First-principles data

simple cubic germanium, Bi substitutional, 1 of 32 replaced by DFT (PBEsol) (remark: doubtful: it includes the strain energy of another functional's geometry) -> substitution energy 0.53 eV
Sn<sub>2</sub>SiGeO<sub>8</sub> (Pm) by DFT (PBE) -> mean electron effective mass 0.22 m_e
MgSnSb<sub>2</sub> (R3m), Cu atom occupying a Mg lattice site, 14.3% Cu doping by rSCAN -> density of states within about 0.4 eV of the Fermi level 0.233 states/eV per atom
elpasolite Cs2KScCl6 (Fm-3m), (110) surface, 11.7 Å film by DFT (PBE) -> surface energy 0.17 J/m2